D019 Fe3Ga in P63/mmc
functional: DFT (PBEsol)
incompressibility: 168 GPa

Cs7MgPd4I24 in Cm
functional: r2SCAN meta-GGA
incompressibility: 11 GPa